DFT results

Within LDA (VWN), Bi2SeSTe [Cm] (remark: doubtful: it includes the strain energy of another functional's geometry) is found to have a Bi2Se2Te–Bi2S2Te mixing energy (R-3m endmembers as reference) of -0.091 meV per atom. Within HSE06, PtRh3La2 [R-3m] is found to have a computed band-gap energy of 0.00 eV. Within r2SCAN, La3K3S3TeSe2 [Cm] is found to have a ρ of 3.979 g/cm3, an avg. NN distance r_NN of 3.031 Å, a length of lattice vector a of 7.632 Å, a b-axis length of 13.22 Å, a length of lattice vector c of 7.993 Å and a conventional unit cell angle β of 108.6 °. Pt2CsFr3H4 [Amm2] (+1.5% biaxial strain in the (100) plane) was studied in HISS, where its computed direct band gap equals 2.270 eV, its E(ε) − E(0) equals 1.181 meV per atom and its average of the two in-plane principal stresses (tension taken as positive) equals 0.437 GPa. TiBaP2S8 [P-3] (+4.5% biaxial strain in the (0001) plane, other dimensions held) was studied in r2SCAN, where its E(ε) − E(0) equals 24.63 meV per atom and its average of the two in-plane principal stresses (tension taken as positive) equals 3.496 GPa. Within r2SCAN, V3NbC4 [Pmm2] (remark: without LO-TO splitting) is found to have a maximum zone-center phonon frequency (no LO-TO splitting) of 700 cm-1. Cu2NiPbO4 [P2/m] was studied in PBEsol+U (remark: not the ground state), where its maximum atom-resolved spin moment equals 1.785 μB. Within r2SCAN, Ni5V [P-62m] is found to have an E_f of -0.10 eV atom⁻¹. Within r2SCAN, RhW3 [Immm] is found to have an E_f of 0.16 eV atom⁻¹. LiO8 [Cm] (at 3 GPa) was studied in PBEsol, where its lowest ω_opt(Γ) (< 0 if imaginary) equals -34.54 cm-1. iron orthotantalate [I-4m2] was studied in PET-OMat-S (machine-learned potential), where its average volume per atom equals 12.8 Å^3/atom. Within HSE06, NiBaO2 [Cmcm] (+2.4% shear strain between [001] and [010]) (remark: without LO-TO splitting) is found to have a maximum zone-center phonon frequency (no LO-TO splitting) of 611 cm-1. Within r2SCAN+D3(BJ)-ATM, tetragonal caesium azide is found to have a computed direct band gap of 4.636 eV. LuCoSi [P4/nmm] was studied in LDA, where its average DOS within approximately ±0.2 eV of the Fermi level equals 0.781 states/eV per atom. Al4NbZr [F-43m] was studied in MS0, where its E_f equals -0.42 eV atom⁻¹. Co3RhSi8 [P422] was studied in HSE06, where its E_f equals -0.25 eV atom⁻¹.